1. O1 Rb2 Sb2 Se3 in P1: DFT-PBEsol elastic Debye temperature θ_D 120.0 K
2. Cu2 Ta1 W3 in Cmmm: DFT (LDA) formation enthalpy 0.21 eV atom⁻¹